First-principles data

NbWCo4 (P-3m1), neutral interstitial oxygen, 36-atom cell, from the pure elements by r²SCAN+rVV10 (remark: doubtful: it includes the strain energy of another functional's geometry) => energy of formation -1.50 eV
Ge5Te6 (C2/m), neutral Ge vacancy (site 1 of 3), 33-atom cell, Ge-rich by rVV10 => energy of formation 1.01 eV
SrCuBiSe3 (P21/m) by r2SCAN meta-GGA => conduction-band effective mass 0.29 m₀
Y8P3Se4S (R-3m), neutral vacant yttrium site (next to 2 P, 1 S and 3 Se), 32-atom cell, from the pure elements by vdW-DF-C09 (remark: doubtful: it includes the strain energy of another functional's geometry) => energy of formation 2.90 eV
Zr2Mo2C3 (P-1) by r2SCAN meta-GGA => a 3.205 Å, b 5.487 Å, c lattice constant 5.733 Å
Ti2InS (R3m) by HSE06 hybrid DFT => N(E) within ~0.4 eV of E_F 0.550 states/eV per atom
(10-10) PtAg5 surface (P-62m), 12.8 Å film by r2SCAN meta-GGA => theoretical bandgap energy 0.00 eV
BaCu2Si (Pmmn), neutral copper self-interstitial, 32-atom cell by r2SCAN meta-GGA => largest displacement of a host atom 0.716 Å